Computed values

At the HSE06 on r2SCAN geometries level, a Ga atom (bonded to 5 O; to 6 O without the defect; 2.35 Å from the defect) at interstitial H (charge -1; as a hydroxyl; nearest metals Zn at 2.2 Å, Zn at 2.3 Å, Ga at 2.4 Å, In at 2.7 Å and In at 3.0 Å) in am-InGaZnO4 (remark: such values missed their lab check; a learned potential made the glass; it may ionize in a larger cell; metals trap two of the electrons, and in HSE06 such forms are almost never as stable as charge +1; includes a lasting rearrangement of the glass; the sign means little, as η is near 1) shows a ⁷¹Ga quadrupole coupling constant (C_Q) of 15.5 MHz.